Computed values

With DFT-r2SCAN, we obtain for apatite-type V3Sr5O12Br an elastic constant C11 of 81.0 GPa, an elastic constant C12 of 16.7 GPa, an elastic constant C13 of 57.9 GPa, an elastic constant C33 of 144 GPa and an elastic constant C44 of 32.9 GPa. Calculations on Ag4ScF7 in C2/m with DFT-r2SCAN (remark: elastically unstable) yield an elastic constant C11 of 56.5 GPa, an elastic constant C12 of 43.9 GPa, an elastic constant C13 of 39.3 GPa, an elastic constant C22 of 176 GPa, an elastic constant C23 of 52.1 GPa and an elastic constant C33 of 63.8 GPa. Calculations on WTe3O12 in #3 with DFT-r2SCAN yield an elastic constant C11 of 89.5 GPa, an elastic constant C12 of 53.9 GPa, an elastic constant C13 of 25.6 GPa, an elastic constant C22 of 198 GPa, an elastic constant C23 of 103 GPa and an elastic constant C33 of 199 GPa. With DFT-r2SCAN, we obtain for Mn2Pd5Au5 in C2/m an elastic constant C46 of -0.9 GPa. With DFT-r2SCAN, we obtain for U3CaK4O12 in #229 an elastic constant C11 of 223 GPa, an elastic constant C12 of 48.0 GPa and an elastic constant C44 of 40.3 GPa. Calculations on BaSiO3 in #2 with DFT-r2SCAN yield an elastic constant C44 of 18.0 GPa, an elastic constant C55 of 15.5 GPa, an elastic constant C66 of 29.1 GPa, an elastic constant C14 of -3.4 GPa, an elastic constant C15 of 2.0 GPa and an elastic constant C16 of -11.8 GPa. With DFT-r2SCAN, we obtain for BaAl2P4O14 in #2 an elastic constant C45 of 0.8 GPa, an elastic constant C46 of -1.2 GPa and an elastic constant C56 of -2.7 GPa. Calculations on 1212-type Cu2YBa2TlO7 with DFT-r2SCAN yield an elastic constant C11 of 226 GPa, an elastic constant C12 of 104 GPa, an elastic constant C13 of 61.7 GPa, an elastic constant C33 of 156 GPa, an elastic constant C44 of 47.0 GPa and an elastic constant C66 of 84.1 GPa. With r²SCAN+U, we obtain for Lu2CoS2O14Te2 in #2 an elastic constant C24 of -9.1 GPa, an elastic constant C25 of 1.7 GPa, an elastic constant C26 of 21.0 GPa, an elastic constant C34 of -15.8 GPa, an elastic constant C35 of -4.6 GPa and an elastic constant C36 of 0.6 GPa. With r²SCAN+rVV10, we obtain for Ca5SrTe6 in #12 an elastic constant C11 of 74.1 GPa, an elastic constant C12 of 20.6 GPa, an elastic constant C13 of 27.5 GPa, an elastic constant C22 of 74.1 GPa, an elastic constant C23 of 27.5 GPa and an elastic constant C33 of 67.1 GPa. Calculations on La2Fe2GeSi in P4mm with DFT-r2SCAN yield an elastic constant C11 of 123 GPa, an elastic constant C12 of 35.5 GPa, an elastic constant C13 of 49.8 GPa, an elastic constant C33 of 84.6 GPa, an elastic constant C44 of 21.5 GPa and an elastic constant C66 of 57.8 GPa. Calculations on SrAs3 in #12 with r²SCAN+rVV10 yield an elastic constant C44 of 12.7 GPa, an elastic constant C55 of 34.1 GPa, an elastic constant C66 of 37.4 GPa, an elastic constant C15 of -0.8 GPa, an elastic constant C25 of 0.6 GPa and an elastic constant C35 of 7.8 GPa.